H/RuAl(100) (adatom, Al-terminated surface, preadsorbed CH3 at 5.6 nm⁻²), in-plane cell area 1.07 nm² by rev-vdW-DF2 → shortest bond from adsorbate H to surface Ru 1.66 Å
H2 adsorbed on Ru(0001) precovered with 2.5 acac per nm², 1.59 nm² cell, acac: acetylacetonate by rev-vdW-DF2 → shortest bond from adsorbate H to surface Ru 1.74 Å, H-H bond length within the adsorbate 0.92 Å